DFT results

An interstitial platinum atom (Pt_i) in rock-salt lead monoselenide in Fm-3m was studied in HSE06 hybrid DFT, where its shortest Pt–Se bond length, q = 0 equals 2.40 Å.